## K3TaNb2O9 [No. 8]
HSE06@PBE results
calculated smallest direct gap: 4.268 eV

## TiSnSe4 [No. 119]
r2SCAN results
calculated smallest direct gap: 0.300 eV

## YSeH [No. 187], +2.4% uniaxial strain along [11-20], other dimensions held
HSE06@PBE results
calculated smallest direct gap: 2.699 eV

## AlBN2 [No. 38]
GW (G0W0 from PBE) results
calculated smallest direct gap: 4.228 eV

## ordered K0.5Li0.5TaO3 [No. 65]
HSE06@PBE results
calculated smallest direct gap: 4.206 eV

## GeHfO4 [P-3m1], at 2 GPa
PBE results
remark: doubtful
calculated smallest direct gap: 2.674 eV

## InGa3TeSe3 [P3m1], +1% uniaxial strain along [11-20]
B3LYP results
remark: doubtful: the step to a band edge, which was taken from another method's bands, may not hold here
calculated smallest direct gap: 0.856 eV

## ordered Cd0.125Zn0.875S0.75Te0.25 [No. 156]
HSE06@PBE results
calculated smallest direct gap: 0.994 eV